{"formula": "hafnon (hafnium(IV) silicate)", "case": "nearest-neighbor V_Si–Ti_Hf pair, defect charge -1, electron spin 1/2, point symmetry close to C_2v", "xc": "HSE06", "total net spin on hafnium atoms [electrons]": -0.02, "total net spin on oxygen atoms [electrons]": 1.02, "total net spin on silicon atoms [electrons]": 0.00, "total net spin on titanium atoms [electrons]": 0.00}
{"formula": "gas-phase SiHCl₃ activation by RhCl(PF₃) through oxidative addition to yield RhH(SiCl₃)Cl(PF₃)", "xc": "CCSD(T)//ωB97X-D3(BJ)", "remark": "the same calculation in ωB97M-V missed its lab check on transition metals' reaction enthalpies", "Δ_rH(298 K) [kJ/mol]": -201.2}
{"formula": "indium zinc oxide (amorphous, 1 In per 2 Zn)", "case": "O atom (bonded to 2 In and 2 Zn at 1.97 to 2.27 Å), quenched structure 5, no defects", "xc": "LAK on r2SCAN geometries", "remark": "such values missed their lab check; a learned potential made the glass", "NQCC C_Q for ¹⁷O [MHz]": 3.04}
{"formula": "interstitial O near the interface of amorphous Al2O3 on amorphous In3GaZn2O8", "case": "1.3 Å into the amorphous Al2O3 from interface 1, bonded to 2 O at charge +2, bonded to 3 Al at charge -2", "xc": "TASK", "remark": "one site in one model; includes a wider rearrangement of the stack; not converged with the cell's size; its depth differs with its charge; the same calculation in HSE06 missed its lab check", "defect effective U parameter centered on charge state +1 [eV]": 1.31}
{"formula": "initially adsorbate-free Mo(110) slab with F added at an areal density of 7.2 nm⁻²", "case": "recoil ejection of MoF from the surface, outward-normal kick to the whole MoF group incl. shared ligands, 10 Mo-Mo, 1 Mo-F and 2 F-Mo bonds to the surface, Mo 1.40 Å below the highest atom, 0.84 nm² cell, 0 K", "xc": "r2SCAN molecular dynamics", "remark": "this method missed its lab check on differences between elements' cohesive energies; it probably has to squeeze past another atom; the threshold for a recoil of one of its atoms alone could be quite different", "threshold recoil energy E_th [eV]": 8.97, "threshold recoil energy as a multiple of the removal energy without relaxation": 1.04}
{"formula": "β-Si3N4(0001) with 6.0 F and 6.0 NH per nm²", "case": "band of the Si-F stretch of F bonded to Si (mixed with the antisymmetric Si-N stretch of NH bonded to two Si; motion of the slab's own bonds; 9 modes per cell), in-plane cell area of 1.5 nm²", "xc": "PBEsol", "mean bond length ⟨r⟩ of the stretching bonds [Å]": 1.608}
{"formula": "reaction Ni(CH2CHCH2)Cp(g) + AlI3(g) → NiAl(s) + CpH(g) + 1/2 CH2CHCHCH2(g) + 1/2 C2H2(g) + 3/2 I2(g)", "xc": "RPBE//rev-vdW-DF2", "remark": "this method missed its lab check, putting depositions too far uphill", "ΔE_elec of reaction [eV]": 2.19, "Gibbs reaction energy at 200 °C, all gases at 1 bar each [eV]": 1.14, "Gibbs reaction energy at 300 °C, all gases at 1 bar each [eV]": 0.94, "Gibbs reaction energy at 400 °C, all gases at 1 bar each [eV]": 0.74}
{"formula": "hydroxylated (1̄11) surface of monoclinic HfO₂ with 2.3 terminal and 2.3 bridging OH groups per nm²", "case": "O atom (bonded to C, and to 2 Hf of the surface) of intact adsorbed Cr(CO)6, surface coverage 0.76 nm⁻²", "xc": "PBEsol ΔSCF on r2SCAN+rVV10 geometries", "remark": "its lab check passed, but had no case like this; a bond of the surface opens; less sure, as electrons probably drifted into a level that the hole pulls down", "E_B(O 1s) (adsorbate-free surface E_vac = 0, calibrated to one experimental line) [eV]": 536.86, "ΔBE(O 1s) vs. the substrate peak [eV]": 1.52}
{"formula": "4H polytype of SiC (P6₃mc) in which manganese occupies 1.56% of the silicon sites (7.6×10²⁰ dopants per cm³)", "case": "uncharged dopants in a regular array, each on a quasi-cubic site next to 4 carbon atoms, r2SCAN lattice as before doping, 3m symmetry at the dopant, SOC ignored", "xc": "HSE06 on r2SCAN geometries", "remark": "not checked against measurements; another form is close in energy, and other methods may prefer it", "projection of the CBM state onto Mn [%]": 8.6, "conduction-band-edge spin splitting ΔE_c (minority − majority) [eV]": -0.099}
{"formula": "the reaction SiH3Cl* → SiH3* + Cl* on Si-terminated NbSi2(10-12) precovered with 3.9 N(CH3)2 per nm²", "case": "1.53 nm² cell", "xc": "harmonic transition-state theory on r2SCAN+rVV10//rev-vdW-DF2", "remark": "the same calculation in rev-vdW-DF2 missed its lab check on clean surfaces' barriers; an adsorbed state may be short-lived; the layer rearranges into a higher form than its reference, and a lower one may exist; only an estimate, as no saddle converged", "log10(k_f/s⁻¹) at 200 °C": 9.8, "log10(k_f/s⁻¹) at 300 °C": 10.0, "log10(k_f/s⁻¹) at 400 °C": 10.1}
{"formula": "(011̄2) surface of α-AlF₃ at its hexacoordinate site", "case": "reaction Al* + CH3CN(g) → Al(CH3CN)* at a top Al atom (originally bonded to 6 F), surface area of 1.92 nm² per cell", "xc": "r2SCAN+rVV10", "remark": "not checked against measurements; a state may be metastable", "reaction energy of the ligand's uptake [eV]": -1.68}
{"formula": "amorphous In-Ga-Zn-O (In:Ga:Zn = 4:1:1)", "case": "O atom (bonded to 2 In, 1 Ga and 1 Zn; 2.55 Å from the defect) at an O vacancy (charge +2; the missing O was bonded to 4 In; nearest metals In at 2.0 Å, In at 2.6 Å, In at 2.6 Å, In at 2.7 Å and In at 3.6 Å)", "xc": "HSE06 on r2SCAN geometries", "remark": "such values missed their lab check; a learned potential made the glass; includes a lasting rearrangement of the glass", "NQCC C_Q for ¹⁷O [MHz]": -1.82}